DFT results

compound  symmetry  case  functional  remark  result  observed
MnP-type SV  -  -  optB86b-vdW  -  D(E) averaged from about 0.4 eV below to about 0.4 eV above EF 0.887 states/eV per atom  -
Ti2CrMo3  R-3m  -  DFT (LDA)  -  D(E) averaged from about 0.4 eV below to about 0.4 eV above EF 0.707 states/eV per atom; enthalpy of mixing ΔH_mix from the Fd-3m end members TiCr2 and TiMo2 19.93 meV atom⁻¹  -
theta-Al2Cu  I4/mcm  -  LDA (VWN)  -  D(E) averaged from about 0.4 eV below to about 0.4 eV above EF 0.341 states/eV per atom  -
Al3Hf8Pb  P422, no. 89  -  DFT (r2SCAN)  -  D(E) averaged from about 0.4 eV below to about 0.4 eV above EF 0.830 states/eV per atom; maximum phonon frequency at Γ (simulation cell) 384.2 cm⁻¹; enthalpy of mixing ΔH_mix from the I4/mcm end members Hf2Pb and Hf2Al -24.02 meV atom⁻¹  -
Ti2Ta3VC4  C2  -  DFT (r2SCAN)  -  D(E) averaged from about 0.4 eV below to about 0.4 eV above EF 0.437 states/eV per atom; maximum phonon frequency at Γ (simulation cell) 758.9 cm⁻¹; enthalpy of mixing ΔH_mix from the Immm end members TiTa2C2 and TiV2C2 15.91 meV atom⁻¹  -
Ba2Sr2Mg4SiGe3  I4mm  -  DFT (PBEsol)  -  D(E) averaged from about 0.4 eV below to about 0.4 eV above EF 0.161 states/eV per atom; shear modulus (VRH average) 27.77 GPa; Hill-averaged Young's modulus 67.53 GPa; maximum phonon frequency at Γ (simulation cell) 280.8 cm⁻¹; enthalpy of mixing ΔH_mix from the P4mm end members BaSrMg2Si2 and BaSrMg2Ge2 -0.450 meV atom⁻¹; VRH Poisson's ratio 0.216  -
Nb3MoV8  P-4m2  -  DFT (LDA)  -  D(E) averaged from about 0.4 eV below to about 0.4 eV above EF 1.184 states/eV per atom  -
Ba3Bi2FeO9  P-3m1, no. 164  -  AM05  -  D(E) averaged from about 0.4 eV below to about 0.4 eV above EF 0.148 states/eV per atom; electron spin polarization in an energy window around EF 8.14 %; maximum local spin moment 3.532 Bohr magnetons  -
Fe2O3  R-3c, no. 167  -  DFT (r2SCAN)  -  D(E) averaged from about 0.4 eV below to about 0.4 eV above EF 0.283 states/eV per atom; electron spin polarization in an energy window around EF -97.43 %; maximum local spin moment 0.919 Bohr magnetons  ordered moment = 5 μB (α, corundum, for Fe)
BaCdInPt2  F222, no. 22  -  DFT (r2SCAN)  -  D(E) averaged from about 0.4 eV below to about 0.4 eV above EF 0.469 states/eV per atom; maximum phonon frequency at Γ (simulation cell) 157.9 cm⁻¹  -
antiperovskite Co3NZn  -  -  DFT (LDA)  -  D(E) averaged from about 0.4 eV below to about 0.4 eV above EF 1.183 states/eV per atom; electron spin polarization in an energy window around EF -20.09 %; maximum local spin moment 0.579 Bohr magnetons  -
ordered TiNbSe0.5S0.5  Imma, no. 74  sheared by +1.12% between the [010] and [001] axes  rVV10  -  D(E) averaged from about 0.4 eV below to about 0.4 eV above EF 0.670 states/eV per atom; strain energy 0.201 meV atom⁻¹; stress in shear 0.315 GPa  -
Ba2MgInZn2Ga4  C222  -  hybrid DFT (HSE06)  -  D(E) averaged from about 0.4 eV below to about 0.4 eV above EF 0.336 states/eV per atom; shear modulus (VRH average) 37.55 GPa; Hill-averaged Young's modulus 88.51 GPa; maximum phonon frequency at Γ (simulation cell) 233.8 cm⁻¹; enthalpy of mixing ΔH_mix from the I-4m2 end members BaMgZnGa2 and BaInZnGa2 -11.97 meV atom⁻¹; VRH Poisson's ratio 0.179  -
In5La2Rh4Zn  Cmmm, no. 65  -  HSEsol  doubtful  D(E) averaged from about 0.4 eV below to about 0.4 eV above EF 0.484 states/eV per atom  -
Au2InY3  P4/mmm, no. 123  -  DFT (r2SCAN)  -  D(E) averaged from about 0.4 eV below to about 0.4 eV above EF 0.597 states/eV per atom; maximum phonon frequency at Γ (simulation cell) 174.7 cm⁻¹  -
AlCa2F8  C2/m, no. 12  -  DFT (r2SCAN)  -  D(E) averaged from about 0.4 eV below to about 0.4 eV above EF 1.052 states/eV per atom  -